First-principles data

r2SCAN+SOC gives ErS2 (P4/nmm) (remark: The undoped crystal's own electrons and holes change the coefficient by 10 μV/K or more up to 10²⁰ per cm³ at 300 K, up to 10²¹ at 600 K and up to 10²¹ at 900 K, and the second set's often at heavier doping and lower temperature too. Those values hang on the overlap, and on giving electrons and holes the same relaxation time. r2SCAN can close a real gap) an intrinsic Seebeck coefficient along the a axis at room temperature of 1 μV K⁻¹, an intrinsic Seebeck coefficient along the a axis at 600 K of 1 μV K⁻¹, an intrinsic Seebeck coefficient along the a axis at 900 K of 1 μV K⁻¹, an undoped c-axis Seebeck coefficient at room temperature of 10 μV K⁻¹, an undoped c-axis Seebeck coefficient at 600 K of 18 μV K⁻¹ and an undoped c-axis Seebeck coefficient at 900 K of 20 μV K⁻¹.
HSE06+SOC gives Cu2BaSiTe4 (I222) a thermoelectric power of the undoped crystal at room temperature of -171 μV K⁻¹, a thermoelectric power of the undoped crystal at 600 K of -92 μV K⁻¹ and a thermoelectric power of the undoped crystal at 900 K of -71 μV K⁻¹.
HSE06+SOC predicts that Bi4TeS5 (C2/m) has an intrinsic Seebeck coefficient along the direction of highest electrical conductivity at room temperature of -393 μV K⁻¹, an intrinsic Seebeck coefficient along the direction of highest electrical conductivity at 600 K of -270 μV K⁻¹, an intrinsic Seebeck coefficient along the direction of highest electrical conductivity at 900 K of -212 μV K⁻¹, an intrinsic thermopower along the second most conductive direction at room temperature of -392 μV K⁻¹, an intrinsic thermopower along the second most conductive direction at 600 K of -288 μV K⁻¹ and an intrinsic thermopower along the second most conductive direction at 900 K of -236 μV K⁻¹.
HSE06+SOC predicts that Ge5Se4S (C2/m) has an undoped Seebeck coefficient along the third-best conducting direction at room temperature of 159 μV K⁻¹, an undoped Seebeck coefficient along the third-best conducting direction at 600 K of 91 μV K⁻¹ and an undoped Seebeck coefficient along the third-best conducting direction at 900 K of 65 μV K⁻¹.
HSE06+SOC predicts that La3WN5 (I4/mcm) has a thermoelectric power of the undoped crystal at 900 K of 239 μV K⁻¹.
r2SCAN+SOC gives PtBaS2 (Cmcm) (remark: The undoped crystal's own electrons and holes change the coefficient by 10 μV/K or more up to 10¹⁹ per cm³ at 300 K, up to 10²⁰ at 600 K and up to 10²⁰ at 900 K, and the second set's often at heavier doping and lower temperature too. Those values, of which some even have their sign reversed, hang on the gap, and on giving electrons and holes the same relaxation time. r2SCAN usually makes a gap too narrow. HSE06 gives these bands a gap of 0.92 eV) an undoped c-axis Seebeck coefficient at room temperature of 208 μV K⁻¹, an undoped c-axis Seebeck coefficient at 600 K of 100 μV K⁻¹ and an undoped c-axis Seebeck coefficient at 900 K of 65 μV K⁻¹.
r2SCAN+SOC predicts that Bi2Ir (P21/c) (remark: The undoped crystal's own electrons and holes change the coefficient by 10 μV/K or more up to 10²⁰ per cm³ at 300 K, up to 10²⁰ at 600 K and up to 10²¹ at 900 K, and the second set's often at heavier doping and lower temperature too. Those values, of which some even have their sign reversed, hang on the overlap, and on giving electrons and holes the same relaxation time. HSE06 gives these bands a gap of 0.07 eV) has a thermoelectric power of the undoped crystal at room temperature of 25 μV K⁻¹, a thermoelectric power of the undoped crystal at 600 K of 14 μV K⁻¹ and a thermoelectric power of the undoped crystal at 900 K of -9 μV K⁻¹.
r2SCAN+SOC gives AlInCu2Te4 (I-42m) (remark: The undoped crystal's own electrons and holes change the coefficient by 10 μV/K or more up to 10¹⁸ per cm³ at 600 K and up to 10¹⁹ at 900 K, and the second set's often at heavier doping and lower temperature too. Those values, of which some even have their sign reversed, hang on the gap, and on giving electrons and holes the same relaxation time. r2SCAN usually makes a gap too narrow. HSE06 gives these bands a gap of 1.00 eV) a thermoelectric power of the undoped crystal at room temperature of -366 μV K⁻¹, a thermoelectric power of the undoped crystal at 600 K of -209 μV K⁻¹ and a thermoelectric power of the undoped crystal at 900 K of -147 μV K⁻¹.
HSE06+SOC gives Cd2TeS (R3m) an intrinsic Seebeck coefficient along the a axis at room temperature of -149 μV K⁻¹, an intrinsic Seebeck coefficient along the a axis at 600 K of -85 μV K⁻¹, an intrinsic Seebeck coefficient along the a axis at 900 K of -67 μV K⁻¹, an undoped c-axis Seebeck coefficient at room temperature of -1031 μV K⁻¹, an undoped c-axis Seebeck coefficient at 600 K of -587 μV K⁻¹ and an undoped c-axis Seebeck coefficient at 900 K of -435 μV K⁻¹.
r2SCAN+SOC predicts that Ag2TeSe2S (Cc) (remark: The undoped crystal's own electrons and holes change the coefficient by 10 μV/K or more up to 10¹⁸ per cm³ at 600 K and up to 10¹⁹ at 900 K, and the second set's often at heavier doping and lower temperature too. Those values hang on the gap, and on giving electrons and holes the same relaxation time. r2SCAN usually makes a gap too narrow. HSE06 gives these bands a gap of 1.24 eV) has an intrinsic Seebeck coefficient along the direction of highest electrical conductivity at 600 K of 128 μV K⁻¹, an intrinsic Seebeck coefficient along the direction of highest electrical conductivity at 900 K of 84 μV K⁻¹, an intrinsic thermopower along the second most conductive direction at 600 K of -220 μV K⁻¹, an intrinsic thermopower along the second most conductive direction at 900 K of -83 μV K⁻¹, an undoped Seebeck coefficient along the third-best conducting direction at 600 K of -110 μV K⁻¹ and an undoped Seebeck coefficient along the third-best conducting direction at 900 K of -39 μV K⁻¹.
r2SCAN+SOC predicts that Cd4Te3Se (P-43m) (remark: The undoped crystal's own electrons and holes change the coefficient by 10 μV/K or more up to 10¹⁸ per cm³ at 900 K, and the second set's often at heavier doping and lower temperature too. Those values hang on the gap, and on giving electrons and holes the same relaxation time. r2SCAN usually makes a gap too narrow. HSE06 gives these bands a gap of 1.17 eV) has a thermoelectric power of the undoped crystal at 600 K of -498 μV K⁻¹ and a thermoelectric power of the undoped crystal at 900 K of -329 μV K⁻¹.
r2SCAN+SOC gives Nb3HfO6 (R-3) (remark: The undoped crystal's own electrons and holes change the coefficient by 10 μV/K or more up to 10¹⁸ per cm³ at 900 K, and the second set's often at heavier doping and lower temperature too. Those values hang on the gap, and on giving electrons and holes the same relaxation time. r2SCAN usually makes a gap too narrow. HSE06 gives these bands a gap of 2.00 eV) a thermoelectric power of the undoped crystal at 900 K of 279 μV K⁻¹.
HSE06+SOC gives Sr5As2P6 (C2/m) an intrinsic Seebeck coefficient along the direction of highest electrical conductivity at 900 K of -485 μV K⁻¹, an intrinsic thermopower along the second most conductive direction at 900 K of -545 μV K⁻¹ and an undoped Seebeck coefficient along the third-best conducting direction at 900 K of -147 μV K⁻¹.
r2SCAN+SOC gives Ba4Si2Te5Se3 (P1) an intrinsic Seebeck coefficient along the direction of highest electrical conductivity at 900 K of 392 μV K⁻¹, an intrinsic thermopower along the second most conductive direction at 900 K of -805 μV K⁻¹ and an undoped Seebeck coefficient along the third-best conducting direction at 900 K of 460 μV K⁻¹.
r2SCAN+SOC gives SnAg2Te3 (Cmc21) (remark: The undoped crystal's own electrons and holes change the coefficient by 10 μV/K or more up to 10¹⁸ per cm³ at 300 K, up to 10¹⁹ at 600 K and up to 10²⁰ at 900 K, and the second set's often at heavier doping and lower temperature too. Those values, of which some even have their sign reversed, hang on the gap, and on giving electrons and holes the same relaxation time. r2SCAN usually makes a gap too narrow. HSE06 gives these bands a gap of 0.38 eV) an undoped c-axis Seebeck coefficient at room temperature of -124 μV K⁻¹, an undoped c-axis Seebeck coefficient at 600 K of -81 μV K⁻¹ and an undoped c-axis Seebeck coefficient at 900 K of -13 μV K⁻¹.
HSE06+SOC gives Hf2TiNi2Pd2As4 (Pm) an undoped Seebeck coefficient along the third-best conducting direction at room temperature of -2 μV K⁻¹, an undoped Seebeck coefficient along the third-best conducting direction at 600 K of -3 μV K⁻¹ and an undoped Seebeck coefficient along the third-best conducting direction at 900 K of -18 μV K⁻¹.